DD-PBE0 on HSE06 geometries predicts that O in an interstitial position neighboring substitutional Se in diamond cubic elemental silicon (charge +1, spin 1/2, about Cs symmetry, nucleus: Si with 3 Si at 2.34 Å and 1 Se at 2.43 Å, 4.22 Å from the atom with the most spin) (remark: probably depends on the cell's size; the isotropic part lacks core polarization) has an isotropic hyperfine interaction with the ²⁹Si nucleus of -4.65 MHz and an A_dip(²⁹Si) (A∥ = A_iso + 2A_dip) of -6.81 MHz.
DD-PBE0 on HSE06 geometries predicts that O substituting for C neighboring Ga substituting for Si in 4H-carborundum (space group P63mc) (4H polytype, charge 0, spin 1/2, on the hexagonal site of Si and the quasi-cubic site of C, about C1 symmetry, nucleus: Si with 4 C at 1.88 to 1.89 Å, 2.9 Å from the atom with the most spin) (remark: the isotropic part lacks core polarization) has an isotropic hyperfine interaction with the ²⁹Si nucleus of -30.5 MHz and an A_dip(²⁹Si) (A∥ = A_iso + 2A_dip) of -1.17 MHz.